Simulation summary

the product complex of the gas-phase abstraction WCl6 + GeH3 → WCl5 + GeH3Cl, doublet; PBE0-D3(BJ)//ωB97X-D3(BJ) (remark: not checked against measurements; strong spin-orbit coupling is left out); ΔH_298 with respect to the isolated reactants: -211.7 kJ/mol
•Si≡Si3 defect near the HfO$_{2}$/Si(001) interface, 0.6 Å into the Si from interface 1, the upper (001) face of Si against HfO2, total charge -1, reaction: Si-H + H in a bond of the channel → bare Si + H2; r2SCAN (remark: one path at one site in one model; the products have a lower arrangement; the same calculation in HSE06 missed its lab check); energy of the final state relative to the neutral dangling bond alone, H2 in the gas and an electron at the conduction edge of Si: 0.35 eV
SiC (carborundum) [P6$_{3}$mc], brittle cleavage on a (0001) plane containing an interstitial hydrogen layer, polytype 4H, 6.1 H per nm² (1 per 2 primitive 2D cells), no net charge, cleavage between atomic planes spaced 1.89 Å, one face Si-terminated, the other C-terminated; r2SCAN (remark: not checked against measurements); critical cleavage stress σ$_{c}$ for rigid separation: 26.5 GPa; relative change in cohesive strength (peak traction) vs. the pure crystal: -53.8 %
a-GaZnO (Ga:Zn = 1:2), O atom (bonded to 2 Ga and 2 Zn; 3.65 Å from the defect) at interstitial H (charge -1; as a hydroxyl; nearest metals Zn at 2.4 Å, Zn at 2.4 Å, Zn at 2.4 Å, Zn at 2.7 Å and Ga at 2.9 Å); LAK on r²SCAN geometries (remark: such values missed their lab check; a learned potential made the glass; it may ionize in a larger cell; metals trap two of the electrons, and in HSE06 such forms are almost never as stable as charge +1; includes a lasting rearrangement of the glass); nuclear quadrupole coupling constant C_Q of ¹⁷O: 2.55 MHz
HfSSe stacked AbC AcB on a HfS$_{2}$ layer, its S side down and Se side up (S-Hf-Se), stacking notation starts at the bottom, capitals mark anions, common in-plane lattice imposed on the layers; rev-vdW-DF2 (remark: not checked against measurements); VBM relative to the vacuum level above: -5.833 eV; vacuum-aligned CBM (top-side vacuum reference): -5.285 eV
SiMe3(NMe2) adsorbed on bare amorphous HfO2, coverage 0.84 per nm², intact; r²SCAN+rVV10 (remark: one small patch, and a learned potential made the glass); net Bader charge of the adsorbate: 0.08 e; adsorption-induced change in vacuum level, ΔE$_{vac}$: -0.83 eV
IrAl (CsCl prototype), Σ3 (112)[1$\bar{1}$0] symmetric tilt grain boundary, Ag on Ir site, lowest-energy site, one solute atom per 0.88 nm²; r2SCAN; solute-to-nearest-Al distance for the Ag solute: 2.58 Å; solute-to-nearest-Ir distance for the Ag solute: 2.74 Å; q$_{Bader}$ of the Ag solute: -0.83 e; Ag solute Voronoi volume: 14.5 Å3
HF-mediated B–F bond scission of [BF$_{3}$-F]⁻ by water in aqueous medium, 1 M etchant, +3 explicit H2O, direct reaction, no adduct formed; LC-ωPBE-D3(BJ)/SMD//B3LYP-D4 (remark: this method missed its lab check); activation free energy at 25 °C (largest rise from the reactants or any earlier minimum): 151.9 kJ/mol; decadic logarithm of the Eyring–Polanyi rate per bond in s⁻¹ at 25 °C with etchant at 1 mol dm⁻³: -13.8
SiH$_{2}$Cl$_{2}$* → SiH$_{2}$Cl* + Cl* step on CoSi$_{2}$(111) with Si termination and 9.0 Cl per nm² preadsorbed, periodic surface cell of 1.12 square nanometres; r²SCAN+rVV10//rev-vdW-DF2 (remark: the same calculation in rev-vdW-DF2 missed its lab check on clean surfaces' barriers; the surface itself rearranges; the layer rearranges into a higher form than its reference, and a lower one may exist; the barrier may be too high, as the path starts above the reactants' lowest state; may include a further rebuilding of the surface); reverse reaction barrier with respect to separately adsorbed products: 1.76 eV
rutile-structured TiO$_{2}$, (101) film coherently strained to SnO$_{2}$, space group P1, axes of the ideal rutile cell, single domain at 0 K and constant strain; r²SCAN+rVV10 with PBEsol's Born charges and ε∞ (remark: this method missed its lab check; functionals disagree on how polar it is; the cell is polar, so this may be a frozen ferroelectric's response; undoped rutile TiO2 comes out much too soft); mean static relative permittivity: 139; out-of-plane ε(0): 122; static relative permittivity along the a axis: 109; static dielectric constant along b: 102; static dielectric tensor component ε$_{cc}$: 206
GaN (gallium(III) nitride), Cd$_\text{Ga}$–Ge$_\text{Ga}$ center, charge +1, spin 1/2, about C1 symmetry, nucleus: Ga with 4 N at 1.93 to 1.95 Å, 1.95 Å from the atom with the most spin, the higher in isotropic coupling's size of 2 such; r²SCAN on HSE06 geometries (remark: the isotropic part lacks core polarization; in a test radical the isotropic part was over 25% off the all-electron value); isotropic hyperfine parameter a(⁶⁹Ga): -71.4 MHz; dipolar hyperfine coupling T(⁶⁹Ga) (A∥ = A$_{iso}$ + 2T): 1.73 MHz
decomposition of CH$_{3}$CCCCH$_{2}$* to CH$_{3}$CC* + CH$_{2}$C* on AlCl-covered Al/Rh-terminated RhAl(110) at 4.9 AlCl/nm², periodic surface cell of 1.01 square nanometres; optB88-vdW//rev-vdW-DF2 (remark: the same calculation in rev-vdW-DF2 missed its lab check on clean surfaces' barriers); reverse reaction barrier with respect to separately adsorbed products: 1.12 eV; change in apparent activation energy relative to the clean surface, both measured from the gas phase: 0.74 eV
Na$_{2}$Si$_{2}$O$_{5}$ in non-crystalline form, reaction Si-O + HF → Si-F + H-O of one molecule with one Si-O bond, representative scissile bond of 1.67 Å, attacked Si center 4-fold coordinated by O, departing O 2-fold by Si with a bond angle of 128°; r²SCAN+rVV10 (remark: a learned potential made the glass; other bonds change too); ΔZPE of the pre-reaction complex (vs. free molecule + bare glass): 0.05 eV; ZPE-corrected minus uncorrected reaction energy (both measured from the free gas and the empty glass): 0.11 eV
SrZrO$_{3}$ in the perovskite structure with 1 Ga and 1 F substituting for Zr and O, respectively, per 8 f.u., zero-stress geometry in P1, lowest-energy atomic arrangement found, axes chosen so that a$_{pc}$ ≤ b$_{pc}$ ≤ c$_{pc}$; PBEsol on r²SCAN+rVV10 geometries (remark: not checked against measurements); average BEC of Ga along a: 3.96 e; average Ga Born charge Z* parallel to b: 4.00 e; average Born effective charge of Ga along the c axis: 3.28 e; average BEC of O along a: -2.76 e; average O Born charge Z* parallel to b: -2.76 e; average Born effective charge of O along the c axis: -2.64 e
Ru(10$\bar{1}$1) surface bearing a layer of atomic O, 4.5 × 10¹⁴ O atoms/cm²; r²SCAN+rVV10 on rescaled rev-vdW-DF2 geometries (remark: the same calculation in rev-vdW-DF2 missed its lab check on pure metals); layer adsorption energy per O atom, referenced to H$_{2}$O(g) minus H$_{2}$(g), exothermic negative: -0.59 eV
a-In–Ga–Zn–O with cation ratio In:Ga:Zn = 3:1:2, O atom (of those within 4 Å) whose 1s level changes most at an O vacancy (charge +2); r²SCAN with a full core hole (remark: such values missed their lab check; a learned potential made the glass; some sites aren't minima in HSE06; some sites include a lasting rearrangement of the glass); O K-edge onset (σ = 0.25 Mb, 1 eV broadening, calibrated to expt. ZnO peak, avg. of 29 sites): 531.71 eV; photon energy at which the O K-edge absorption cross-section rises to 0.25 Mb (lowest of 29 sites, 1 eV broadening, calibrated on the experimental ZnO peak): 530.54 eV; highest O K-edge XAS onset energy among 29 sites (at a cross section of 0.25 Mb, broadened by 1 eV, aligned to the experimental ZnO peak): 532.68 eV; standard deviation (1σ) of the O K-edge absorption onset over 29 sites: 0.52 eV; mean O K-edge NEXAFS onset of the 6 sites having 2 In, 1 Ga and 1 Zn as bonded neighbours (threshold of 0.25 Mb, spectra broadened by 1 eV and calibrated to the experimental peak of ZnO): 531.95 eV; onset energy of oxygen K-shell absorption (0.25 Mb crossing, 1 eV spectral broadening, calibrated with the measured ZnO peak, average of the 5 atoms with bonds to 2 In and 2 Zn): 531.45 eV